Simulation summary

| Formula | Symmetry | System | Functional | Remark | Result |
|---|---|---|---|---|---|
| BaMoON2 | C2221 | electrons | HSE06+SOC | - | Seebeck coefficient at 600 K (doping 1e+18 per cm³) -597 μV/K; Seebeck coefficient at 600 K (doping 1e+19 per cm³) -400 μV/K; Seebeck coefficient at 600 K (doping 1e+20 per cm³) -209 μV/K; Seebeck coefficient at 600 K (doping 1e+21 per cm³) -76 μV/K |
| Te$_{2}$SO$_{7}$ | Pmn2$_{1}$ | electrons | r²SCAN+SOC | - | Seebeck coefficient at 600 K (doping 1e+18 per cm³) -715 μV/K; Seebeck coefficient at 600 K (doping 1e+19 per cm³) -517 μV/K; Seebeck coefficient at 600 K (doping 1e+20 per cm³) -322 μV/K; Seebeck coefficient at 600 K (doping 1e+21 per cm³) -144 μV/K |
| Ba$_{5}$As$_{2}$OS | Cmc2$_{1}$ | electrons | HSE06+SOC | - | Seebeck coefficient at 600 K (doping 1e+18 per cm³) -497 μV/K; Seebeck coefficient at 600 K (doping 1e+19 per cm³) -302 μV/K; Seebeck coefficient at 600 K (doping 1e+20 per cm³) -129 μV/K |
| MgCrO$_{4}$ | C2/m | electrons | HSE06+SOC | The electrons are so heavy that they may hop rather than move in bands, which the calculation assumes | Seebeck coefficient at 600 K (doping 1e+18 per cm³) -791 μV/K; Seebeck coefficient at 600 K (doping 1e+19 per cm³) -593 μV/K; Seebeck coefficient at 600 K (doping 1e+20 per cm³) -394 μV/K; Seebeck coefficient at 600 K (doping 1e+21 per cm³) -197 μV/K |
| KAgF4 | I4/mcm | holes | HSE06+SOC | - | Seebeck coefficient at 600 K (doping 1e+18 per cm³) 812 μV/K; Seebeck coefficient at 600 K (doping 1e+19 per cm³) 614 μV/K; Seebeck coefficient at 600 K (doping 1e+20 per cm³) 416 μV/K; Seebeck coefficient at 600 K (doping 1e+21 per cm³) 225 μV/K |
| BaPt | P63/mmc | holes | r²SCAN+SOC | The undoped crystal's own electrons and holes change the coefficient by 10 μV/K or more up to 10²¹ per cm³ at 300 K, up to 10²¹ at 600 K and up to 10²¹ at 900 K, and the second set's often at heavier doping and lower temperature too. Those values, of which some even have their sign reversed, hang on the overlap, and on giving electrons and holes the same relaxation time. HSE06 gives these bands no gap | Seebeck coefficient at 600 K (doping 1e+18 per cm³) -15 μV/K; Seebeck coefficient at 600 K (doping 1e+19 per cm³) -15 μV/K; Seebeck coefficient at 600 K (doping 1e+20 per cm³) -11 μV/K; Seebeck coefficient at 600 K (doping 1e+21 per cm³) 27 μV/K |
| Bi2CuScS5 | Cmc21 | electrons | r²SCAN+SOC | The undoped crystal's own electrons and holes change the coefficient by 10 μV/K or more up to 10¹⁹ per cm³ at 900 K, and the second set's often at heavier doping and lower temperature too. Those values hang on the gap, and on giving electrons and holes the same relaxation time. r2SCAN usually makes a gap too narrow. HSE06 gives these bands a gap of 1.32 eV | Seebeck coefficient at 600 K (doping 1e+18 per cm³) -608 μV/K; Seebeck coefficient at 600 K (doping 1e+19 per cm³) -420 μV/K; Seebeck coefficient at 600 K (doping 1e+20 per cm³) -237 μV/K; Seebeck coefficient at 600 K (doping 1e+21 per cm³) -79 μV/K |
| CdZn$_{3}$O$_{4}$ | P3m1 | holes | r²SCAN+SOC | The undoped crystal's own electrons and holes change the coefficient by 10 μV/K or more up to 10¹⁸ per cm³ at 600 K and up to 10¹⁹ at 900 K, and the second set's often at heavier doping and lower temperature too. Those values, of which some even have their sign reversed, hang on the gap, and on giving electrons and holes the same relaxation time. r2SCAN usually makes a gap too narrow. HSE06 gives these bands a gap of 1.70 eV | Seebeck coefficient at 600 K (doping 1e+18 per cm³) 304 μV/K; Seebeck coefficient at 600 K (doping 1e+19 per cm³) 528 μV/K; Seebeck coefficient at 600 K (doping 1e+20 per cm³) 337 μV/K; Seebeck coefficient at 600 K (doping 1e+21 per cm³) 146 μV/K |
| Ruddlesden–Popper Li$_{2}$SrTa$_{2}$O$_{7}$ | I4/mmm | holes | r²SCAN+SOC | - | Seebeck coefficient at 600 K (doping 1e+18 per cm³) 788 μV/K; Seebeck coefficient at 600 K (doping 1e+19 per cm³) 590 μV/K; Seebeck coefficient at 600 K (doping 1e+20 per cm³) 394 μV/K; Seebeck coefficient at 600 K (doping 1e+21 per cm³) 212 μV/K |
| 4H-Ge | P6$_{3}$/mmc | electrons | r²SCAN+SOC | The undoped crystal's own electrons and holes change the coefficient by 10 μV/K or more up to 10¹⁹ per cm³ at 600 K and up to 10¹⁹ at 900 K, and the second set's often at heavier doping and lower temperature too. Those values hang on the gap, and on giving electrons and holes the same relaxation time. r2SCAN usually makes a gap too narrow. HSE06 gives these bands a gap of 0.53 eV | Seebeck coefficient at 600 K (doping 1e+18 per cm³) -228 μV/K; Seebeck coefficient at 600 K (doping 1e+19 per cm³) -252 μV/K; Seebeck coefficient at 600 K (doping 1e+20 per cm³) -170 μV/K; Seebeck coefficient at 600 K (doping 1e+21 per cm³) -73 μV/K |
| YPd$_{2}$Bi | Fm$\bar{3}$m | holes | HSE06+SOC | - | Seebeck coefficient at 600 K (doping 1e+18 per cm³) 10 μV/K; Seebeck coefficient at 600 K (doping 1e+19 per cm³) 10 μV/K; Seebeck coefficient at 600 K (doping 1e+20 per cm³) 15 μV/K; Seebeck coefficient at 600 K (doping 1e+21 per cm³) 39 μV/K |
| Ba2MgB2S6 | C2/m | holes | r²SCAN+SOC | - | Seebeck coefficient at 600 K (doping 1e+18 per cm³) 659 μV/K; Seebeck coefficient at 600 K (doping 1e+19 per cm³) 461 μV/K; Seebeck coefficient at 600 K (doping 1e+20 per cm³) 265 μV/K; Seebeck coefficient at 600 K (doping 1e+21 per cm³) 87 μV/K |